Within r²SCAN+rVV10, monoclinic TmGdCl$_{6}$ [C2] is found to have a hole mass (at 3° from the normal to the ab plane) of 0.83 m_e, a hole mass (at 3° from a) of 4.1 m_e and a hole mass (along b) of 4.3 m_e. CeAsSe [Pnma] was studied in r²SCAN, where its field gradient Vzz (As) equals -29.9 ×10²¹ V/m², its field gradient's asymmetry (As) equals 0.32, its quadrupole coupling size (As) equals 225 MHz and its highest NQR line (As) equals 114 MHz. monoclinic TlCsGeO$_{4}$ [P2$_{1}$/m] was studied in r²SCAN, where its electron mass (at 3° from the normal to the ab plane) equals 0.82 m_e and its electron mass (across that direction) equals 0.37 m_e. monoclinic Ga$_{3}$Pt$_{2}$Pd$_{5}$ [C2/m] was studied in r²SCAN (remark: metallic, and in good metals electrons carry most of the heat), where its bulk over shear modulus equals 3.16, its longitudinal sound speed equals 4.50 km/s, its transverse sound speed equals 2.13 km/s, its mean sound speed equals 2.39 km/s, its Debye temperature equals 290 K and its minimum lattice thermal conductivity equals 0.81 W/(m K). RuAuZn [P4/nmm] was studied in r²SCAN, where its colour CIELAB (L*) equals 83, its colour CIELAB (a*) equals 3, its colour CIELAB (b*) equals -1 and its colour CIELAB (C*) equals 3. Within r²SCAN, SrFe3Ge2 [P63/mmc] is found to have a permittivity at 633 nm (ε1) of -3.4 and a permittivity at 633 nm (ε2) of 9.6. tetragonal CuCaSrO$_{2}$Br$_{2}$ [I4mm] was studied in r²SCAN+U+rVV10, where its largest spin moment within a sphere equals 0.59 μB. Within r²SCAN+rVV10, hexagonal Pd$_{2}$SbTe$_{2}$ [P6$_{3}$/mmc] is found to have a reflectance (450 nm) of 66 %, a reflectance (550 nm) of 64 %, a reflectance (633 nm) of 62 % and a reflectance (650 nm) of 62 %. Within r²SCAN+rVV10, monoclinic C$_{6}$H$_{10}$O$_{5}$ [P2$_{1}$] is found to have a volume of 8 Å³ per atom. cubic Zn$_{4}$NbHf [F$\bar{4}$3m] was studied in r²SCAN, where its mean Bader basin volume (Hf) equals 15.5 Å³, its mean Bader basin volume (Nb) equals 18.1 Å³ and its mean Bader basin volume (Zn) equals 14.8 Å³. Within r²SCAN+rVV10, orthorhombic UMnBa$_{2}$Te$_{5}$ [Cmc2$_{1}$] is found to have a nearest neighbours (Mn–Te) of 2.64 Å, a nearest neighbours (U–Te) of 3.01 Å and a nearest neighbours (Ba–Te) of 3.41 Å. Within r²SCAN+rVV10, hexagonal ZrSb [P6$_{3}$/mmc] is found to have a unscreened plasma energy of free electrons of 3.35 eV, a least unscreened plasma energy over polarisations of 2.70 eV, a lowest plasmon of 16.98 eV, a sunlight absorbed by an opaque piece of 52 %, a daylight through a 10 nm film of 29 % and a width of hyperbolic range of 0.00 eV.